Simulation summary

| formula | case | theory | remark | result |
|---|---|---|---|---|
| cyclo[CH$_{2}$CH$_{2}$CH$_{2}$CH$_{2}$CH$_{2}$CH]_ads → cyclo[CH$_{2}$CH$_{2}$CH$_{2}$CH$_{2}$CHCH]_ads + H_ads at the molybdenum (321) surface | - | harmonic transition-state theory on RPBE//rev-vdW-DF2 | - | log10 of the forward rate constant in s⁻¹ (200 °C) 10.4; log10 of the forward rate constant in s⁻¹ (300 °C) 10.8; log10 of the forward rate constant in s⁻¹ (400 °C) 11.2; log10 of the backward rate constant in s⁻¹ (300 °C, per site at unit coverages) 7.6 |
| reaction Ru(C$_{2}$H$_{5}$)* + O* → Ru(C$_{2}$H$_{4}$)* + OH* on the Ru(10-11) surface | - | harmonic transition-state theory on RPBE//rev-vdW-DF2 | - | log10 of the forward rate constant in s⁻¹ (200 °C, per site at unit coverages) 0.2; log10 of the forward rate constant in s⁻¹ (300 °C, per site at unit coverages) 2.3; log10 of the forward rate constant in s⁻¹ (400 °C, per site at unit coverages) 3.7; log10 of the backward rate constant in s⁻¹ (300 °C, per site at unit coverages) 7.0 |
| elementary step SiH$_{3}$OC(CH$_{3}$)(CHC(CH$_{3}$)(O))(ads) → acac(ads) + SiH$_{3}$(ads) on the Rh(211) surface | acac: acetylacetonate | harmonic transition-state theory on rev-vdW-DF2 | this method missed its lab check on barriers; a lower, chelated state may have been missed; the path may rise further; it probably has a faster way to split; only an estimate, as no saddle converged; further bonds break past the saddle | log10 of the forward rate constant in s⁻¹ (200 °C) 11.4; log10 of the forward rate constant in s⁻¹ (300 °C) 11.7; log10 of the forward rate constant in s⁻¹ (400 °C) 11.9 |
| surface step AlH$_{2}$(N(CH$_{3}$)$_{3}$)* → AlH(N(CH$_{3}$)$_{3}$)* + H* on the Ir(111) surface | - | harmonic transition-state theory on rev-vdW-DF2 | this method missed its lab check on barriers | log10 of the forward rate constant in s⁻¹ (200 °C) 12.3; log10 of the forward rate constant in s⁻¹ (300 °C) 12.5; log10 of the forward rate constant in s⁻¹ (400 °C) 12.6 |